First-principles data

adsorbate-free InP(001) in the 2×4 mixed-dimer structure, neutral Zn atom on In's site, slab model with a 2.77 nm² lateral cell by HSE06-D3(BJ)//r²SCAN+rVV10 (remark: r2SCAN+rVV10 missed its lab check; includes a rearrangement of the surface) → segregation energy from the sixth atomic layer to the second atomic layer (a fourfold site next to one cation) (negative if favourable) -0.04 eV